Ag6AsPO8 in R3 by HSE12s (remark: doubtful: it includes the strain energy of another functional's geometry) → mixing enthalpy with respect to R3c Ag₃PO₄ and R3c Ag₃AsO₄ 2.864 meV atom⁻¹
Nb₂Ta₄HfC₇ in P1̄, neutral Vac_{Nb} center, calculated in a cell of 28 atoms by MGGAC → average DOS within approximately ±0.4 eV of the Fermi level 0.234 states/eV per atom
Ir₂ZrCa in P4/mmm, (110) surface, 4.5-Å-thick slab by DFT-PBEsol → average DOS within approximately ±0.2 eV of the Fermi level 0.642 states/eV per atom
La3GeSe2 in C2/m by r²SCAN+SOC → average DOS within approximately ±0.4 eV of the Fermi level 0.351 states/eV per atom